First-principles data

| formula | symmetry | case | functional | result |
|---|---|---|---|---|
| tetragonal ZrOTe | P4/nmm | - | HSE06+D3 | directionally averaged lattice thermal conductivity κ<sub>L</sub> of the isotopically pure crystal at 300 K from the HSE06 phonon BTE 11.73 W/(m·K) |
| orthorhombic scandium indium sulfide (ScInS<sub>3</sub>) | Cmc2<sub>1</sub> | - | HSE06+D3 | directionally averaged lattice thermal conductivity κ<sub>L</sub> of the isotopically pure crystal at 300 K from the HSE06 phonon BTE 5.56 W/(m·K) |
| Ca2In2S5 | P-3m1 | - | HSE06+D3 | directionally averaged lattice thermal conductivity κ<sub>L</sub> of the isotopically pure crystal at 300 K from the HSE06 phonon BTE 8.19 W/(m·K) |
| orthorhombic mercury zinc sulfide (Hg<sub>2</sub>ZnS<sub>3</sub>) | Cmc2<sub>1</sub> | temperature: 300 | HSE06 | directionally averaged lattice thermal conductivity κ<sub>L</sub> of the isotopically pure crystal at 300 K from the HSE06 phonon BTE 1.45 W/(m·K); fraction of the scattering of heat-carrying phonons arising from four-phonon (4ph) processes in an HSE06 Boltzmann transport calculation at 300 K 31.5 %; Λ at κ<sub>cum</sub>/κ<sub>L</sub> = 0.5 (HSE06 phonon BTE, 300 K) 87.7 nm |
| orthorhombic SrSi<sub>6</sub>N<sub>8</sub> | Imm2 | temperature: 300 | HSE06 | directionally averaged lattice thermal conductivity κ<sub>L</sub> of the isotopically pure crystal at 300 K from the HSE06 phonon BTE 13.24 W/(m·K); fraction of the scattering of heat-carrying phonons arising from four-phonon (4ph) processes in an HSE06 Boltzmann transport calculation at 300 K 12.3 %; Λ at κ<sub>cum</sub>/κ<sub>L</sub> = 0.5 (HSE06 phonon BTE, 300 K) 19.6 nm |
| orthorhombic Al<sub>4</sub>SiC<sub>4</sub> | Pnma | temperature: 300 | HSE06 | directionally averaged lattice thermal conductivity κ<sub>L</sub> of the isotopically pure crystal at 300 K from the HSE06 phonon BTE 21.28 W/(m·K); fraction of the scattering of heat-carrying phonons arising from four-phonon (4ph) processes in an HSE06 Boltzmann transport calculation at 300 K 4.6 %; Λ at κ<sub>cum</sub>/κ<sub>L</sub> = 0.5 (HSE06 phonon BTE, 300 K) 74.5 nm |